formula & symmetry & case & method & ionization energy [eV] \\
\hline
Sc$_2$AlN$_3$(001) surface & Immm & film thickness 18.5 Å & PBE & 3.3 \\
MgZn$_4$S$_4$Se(11$\bar{2}$0) surface & R3m & film thickness 5.8 Å & PBEsol & 5.9 \\